intermetallic SrY4Rh5 [P4/mmm] / MACE-MPA-0 (machine-learned potential) (remark: without LO-TO splitting) / highest phonon wavenumber at q = 0 (without LO–TO splitting): 173 1/cm
Sc2Zr3N4 [P-3m1], (10-10) surface, 11.1 Å film / HISS (remark: doubtful: it includes the strain energy of another functional's geometry) / E_surf: 2.7 J/m^2
Ca2Ga7Ge [P-4m2], neutral Ga vacancy (site 2 of 5), 30-atom cell / PBEsol / average outward displacement of the defect's nearest neighbors: -0.286 Å / maximum change in position of a host atom: 0.292 Å
Sc2PdSi2 (scandium palladium silicide) [P4/mbm], (100) surface plane, 6.3 Å thick layer / HSE06 / calculated band-gap energy: 0.0 eV